Simulation summary

[r²SCAN+U] Ca3Co2Si4O14 (space group C2/c): Bader partial charge averaged over Ca sites = 1.66 e, Bader partial charge averaged over Co sites = 1.69 e, Bader partial charge averaged over Si sites = 3.31 e, Bader partial charge averaged over O sites = -1.54 e
[DFT (r2SCAN)] TlInS2-III: Bader partial charge averaged over Tl sites = 0.61 e, Bader partial charge averaged over In sites = 1.43 e, Bader partial charge averaged over S sites = -1.02 e